Computed values

| crystal | case | functional | remark | result |
|---|---|---|---|---|
| the reaction CH3CCHC(CH2)O* → CH3CCHCCH2* + O* on Al/Co-terminated CoAl(110) | - | RPBE//rev-vdW-DF2 | not checked against measurements | reaction energy with each species adsorbed separately -0.67 eV |
| reaction (Cp)* → CHCHCHCHCH* on Al-terminated θ-CuAl2(001) | - | r2SCAN+rVV10//rev-vdW-DF2 | not checked against measurements | reaction energy with each species adsorbed separately -0.14 eV |
| *CH3NHC → *CH2NHC + *H over Ru(10-11) | - | r2SCAN+rVV10//rev-vdW-DF2 | not checked against measurements | reaction energy with each species adsorbed separately -0.11 eV |
| conversion of TaNBr3* + H* to TaNBr2* + HBr* on the N termination of ε-TaN(10-11) | - | rev-vdW-DF2 | this method puts whole depositions too far uphill | reaction energy with each species adsorbed separately 2.08 eV |
| bare TiN(100) slab | reaction [C2H3O2]* + Mo(C6H6)2 → [C2H3O2]Mo(C6H6)* + C6H6 at a full inhibitor layer of acetic acid (bound by AcOH → C2H3O2* + ½ H2; 5.6 per nm²), less one molecule per cell,, surface cell area 1.78 nm² | rev-vdW-DF2//r2SCAN+rVV10 | not checked against measurements; a structure isn't fully relaxed | overall energy change of reaction from isolated reactants to isolated products -0.67 eV |
| bare C54 TiSi2(001) surface | reaction MoF6 → MoF5* + F* (with further changes of bonds), surface cell area 1.57 nm² | rev-vdW-DF2//r2SCAN+rVV10 | not checked against measurements; other bonds change too; the slab has a lower form | energy of the adsorbed products relative to the separated reactants -4.75 eV |
| dimer-reconstructed Si(100)-(2×1) surface with each dimer atom capped by one Cl | etch step (*Ge)2SiCl2 → the surface without it + SiCl2(g) (SiCl2 leaving; once the site has reacted with 1 Cl2; Ge in place of three of the site's Si neighbours), 1.18 nm² supercell | HSE06-D3(BJ)//r2SCAN+rVV10 | not checked against measurements; includes the strain of a crowded layer | ΔE_r for forming the adsorbed products, before they desorb 1.17 eV |
| the reaction CHCHC* → CCHC* + H* on Rh(111) precovered with 7.9 O per nm² | 1.01 nm² cell | RPBE//rev-vdW-DF2 | not checked against measurements; the layer rearranges into a higher form than its reference, and a lower one may exist; the search may have missed a lower arrangement of the layer | reaction energy with each species adsorbed separately 0.73 eV |
| elementary step IrH(CO)* + * → IrH* + CO* on Ir(111) | - | optB88-vdW//rev-vdW-DF2 | this method puts whole depositions too far uphill | reaction energy with each species adsorbed separately 0.19 eV |
| hydrogenated amorphous silicon carbide (SiC:H) with 42% H (modelled as Si40C44H60) | reaction Si-H + NH3 → Si-NH2 + H2 of one molecule with one Si-H bond, mean over 3 typical bonds | r2SCAN on r2SCAN+rVV10 geometries | the same calculation in r2SCAN+rVV10 missed its lab check on reaction energies; the glass is a bond-switching model | E_products − E_reactants (free molecule and empty glass as reactants, byproduct removed to the gas phase) 0.17 eV |
| MoF3(ads) → MoF2(ads) + F(ads) on Si-terminated tetragonal MoSi2(112) | - | rev-vdW-DF2 | this method puts whole depositions too far uphill; the surface itself rearranges | reaction energy with each species adsorbed separately -0.35 eV |
| the reaction CC(O)O* → CO2* + C* on Mo(321) | - | rev-vdW-DF2 | not checked against measurements | reaction energy with each species adsorbed separately 0.05 eV |
| clean (110) surface of tungsten | reaction [S]* + AlMe2(OiPr) → Me* + [S]AlMe(OiPr)* (AlMe2(OiPr) = isopropoxodimethylaluminium) at a full inhibitor layer of butanethiol (bound by BuSH → C4H9* + S* + ½ H2; 2.7 per nm²), surface cell area 1.48 nm² | r2SCAN+rVV10 | not checked against measurements; the separated products may be too high | overall energy change of reaction from isolated reactants to isolated products 4.19 eV |
| the reaction AlHCl2* → AlCl2* + H* on Al-terminated RuAl(100) | - | RPBE//rev-vdW-DF2 | this method puts whole depositions too far uphill | reaction energy with each species adsorbed separately 0.79 eV |
| amorphous Ta2O5 with 4.7 OH per 100 Å² of surface | reaction O-H* + RuO4 → O-RuO3(OH)*, surface cell area 1.27 nm² | optB88-vdW//r2SCAN+rVV10 | not checked against measurements; one patch of a glass that a learned potential made; the slab has a lower form | energy of the adsorbed products relative to the separated reactants 0.33 eV |
| hydroxylated monoclinic ZrO2(-111), with 4.5 bridging OH per nm² | reaction AcOH → OAc* + H* (by O-H scission; AcOH = acetic acid), 1.33 nm² cell | optB88-vdW//r2SCAN+rVV10 | not checked against measurements | energy of the adsorbed products relative to the separated reactants -1.35 eV |
| OSG network (SiCOH) of composition Si22C22O33H66 with as many CH3 groups as silicon atoms | reaction Si-CH3 + H2 → Si-H + CH4 of one molecule with one Si-CH3 bond, at a typical Si–C linkage of 1.85 Å, target Si bonded to 3 O and 1 C, leaving C to 3 H and 1 Si, with Si–C–X angles of 110°, 111° and 112° | r2SCAN on r2SCAN+rVV10 geometries | the same calculation in r2SCAN+rVV10 missed its lab check on reaction energies; the glass is a bond-switching model | E_products − E_reactants (free molecule and empty glass as reactants, byproduct removed to the gas phase) -0.22 eV |
| clean (111) surface of copper | reaction [C2H3O2]* + Ru(dmbd)(CO)3 → [C2H3O2]Ru(dmbd)(CO)2* + CO (Ru(dmbd)(CO)3 = tricarbonyl(2,3-dimethylbutadiene)ruthenium) at a full inhibitor layer of acetic acid (bound by AcOH → C2H3O2* + ½ H2; 6.7 per nm²), less one molecule per cell,, surface cell area 1.48 nm² | r2SCAN+rVV10 | not checked against measurements | energy of the adsorbed products relative to the separated reactants 0.86 eV; overall energy change of reaction from isolated reactants to isolated products 0.98 eV |
| OH-terminated SiO2(101) (α-cristobalite, single silanols, 4.9 OH nm⁻²) | etch step (*O)3Hf(OH) + HF(g) + H2O(g) → (*O)3HfF + H2O(g) + H2O(g) (HF replacing OH, with H2O as the proton's relay; Hf in place of the reacting Si atom), cell area 1.63 nm² | HSE06-D3(BJ)//r2SCAN+rVV10 with a ωB97M-V cluster correction | not checked against measurements | relative energy of the separated products (separated reactants = 0) -0.49 eV; ΔE (separated reactants → adsorbed products) -1.53 eV; total desorption energy of the two gaseous products 1.04 eV |
| Langmuir–Hinshelwood reaction between Al(N(CH3)2)3* and IrF6* yielding Al(N(CH3)2)3F* and IrF5* on the Al/Ir-terminated IrAl(110) slab | - | optB88-vdW//rev-vdW-DF2 | this method puts whole depositions too far uphill; the surface itself rearranges | reaction energy with each species adsorbed separately -2.44 eV |
| amorphous Al2O3 surface with 7.2 OH groups per nm² after chemisorption of Mo(C6H6)2 as Mo(C6H6)* with elimination of C6H6 | reaction Mo(C6H6)* + H2 → MoH(C6H6·H)*, surface cell area 1.11 nm² | optB88-vdW//r2SCAN+rVV10 | not checked against measurements; one patch of a glass that a learned potential made; the precursor's own reaction is doubtful; the slab has a lower form | energy of the adsorbed products relative to the separated reactants 0.12 eV |
| amorphous TiO2 with 4.1 OH per 100 Å² of surface | reaction O-H* + Mo(NtBu)2(NMe2)2 → O-Mo(NtBu)2(NMe2)* + HNMe2 (Mo(NtBu)2(NMe2)2 = bis(tert-butylimido)bis(dimethylamido)molybdenum), surface cell area 1.46 nm² | rev-vdW-DF2//r2SCAN+rVV10 | not checked against measurements; one patch of a glass that a learned potential made | energy of the adsorbed products relative to the separated reactants -2.13 eV; overall energy change of reaction from isolated reactants to isolated products -0.66 eV; E_des of the gaseous product 1.47 eV |
| otherwise clean AlN(11-20) | reaction H* + H* → H2(g) (recombinative desorption) at two bonded surface atoms (Al-H and N-H), 1.07 nm² cell | rev-vdW-DF2//r2SCAN+rVV10 | not checked against measurements | E_rxn to fully separated products 0.79 eV; reaction energy, final state = products on the surface before desorption 0.61 eV; desorption energy of the gas-phase product 0.17 eV |
| surface reaction CNH2_ads → NH2_ads + C_ads at the Al/Sc-terminated (111) surface of Al3Sc | - | RPBE//rev-vdW-DF2 | not checked against measurements; an adsorbed atom has sunk below the surface | reaction energy with each species adsorbed separately -1.03 eV |
| a-SiOCN (11 at.% H, Si40O40N18C10H14 supercell) | reaction Si-O + H2O → Si-OH + H-O of one molecule with one Si-O bond, at a representative 1.66 Å Si–O bond, attacked Si coordinated by 2 O, 1 N and 1 C, leaving O by 2 Si, Si–O–Si angle 120° | PBE0-D3(BJ) on r2SCAN+rVV10 geometries | the same calculation in r2SCAN+rVV10 missed its lab check on reaction energies; the glass is a bond-switching model; the attacked bond doesn't fully break | ΔE_rxn (vs. free molecule + empty glass, negative = favourable) 1.06 eV |
| the reaction Ti(C2H5)CpCl2* → TiCpCl2* + C2H5* on Al-terminated Al3Ti(110) | - | rev-vdW-DF2 | this method puts whole depositions too far uphill; a bond is so stretched that an adsorbate may be little more than its pieces | reaction energy with each species adsorbed separately -0.64 eV |
| amorphous HfO2 with 6.7 OH per 100 Å² of surface | reaction O-H* + RuCpEt(CO)2 → O-Ru(C5H5)(CO)2* + C2H6 (RuCpEt(CO)2 = dicarbonyl(cyclopentadienyl)(ethyl)ruthenium), surface cell area 1.19 nm² | r2SCAN+rVV10 | not checked against measurements; one patch of a glass that a learned potential made | energy of the adsorbed products relative to the separated reactants -1.09 eV; overall energy change of reaction from isolated reactants to isolated products -0.76 eV; E_des of the gaseous product 0.34 eV |
| NH2/NH-terminated amorphous Si3N4 (4.3 NH2/nm², 4.3 NH/nm²) | reaction N-H* + MoCl5 → N-MoCl4* + HCl at a full inhibitor layer of dichlorodimethylsilane (bound by SiMe2Cl2 + H* → SiC2H6Cl* + HCl; 2.6 per nm²), surface cell area 1.16 nm² | rev-vdW-DF2//r2SCAN+rVV10 | not checked against measurements; its edge-sharing tetrahedra may be unusually reactive; one patch of a glass that a learned potential made; the slab has a lower form | overall energy change of reaction from isolated reactants to isolated products 0.02 eV |
| clean cobalt (0001) surface | reaction MoCl4* → MoCl3* + Cl* (further dissociation; following MoCl5 → MoCl4* + Cl*; the grafted Mo is bonded to seven Co of the surface), 0.84 nm² supercell | rev-vdW-DF2//r2SCAN+rVV10 | not checked against measurements; its electronic state is in doubt | net energy change on reaction, ΔE 0.25 eV |
| the reaction CHOH* → COH* + H* on Si-terminated tetragonal WSi2(112) | - | optB88-vdW//rev-vdW-DF2 | not checked against measurements; the surface itself rearranges | reaction energy with each species adsorbed separately -0.02 eV |
| Al(N(CH3)2)Cp* → Al(N(CH3)2)* + Cp* on Al/Ni-terminated NiAl(110) (* = adsorbed) | - | optB88-vdW//rev-vdW-DF2 | this method puts whole depositions too far uphill | reaction energy with each species adsorbed separately 0.78 eV |
| a-WO3 with 4.1 OH/nm² (W native oxide model) | reaction O-H* + Ru(tmm)(CO)3 → O-Ru(CO)3(tmm·H)* (Ru(tmm)(CO)3 = tricarbonyl(trimethylenemethane)ruthenium), surface cell area 1.46 nm² | r2SCAN+rVV10 | not checked against measurements; one patch of a glass that a learned potential made | energy of the adsorbed products relative to the separated reactants -1.11 eV |